Calculations on Al substituting for Si at the Σ3 (111)[1-10] symmetric tilt boundary in fluorite NiSi2 (replacing the least crowded silicon atom, one solute atom for every 0.88 nm²) with DFT (r2SCAN) (remark: not checked against measurements) yield a segregation energy relative to a substitutional site in bulk NiSi2 (negative = favorable segregation) of 1.01 eV.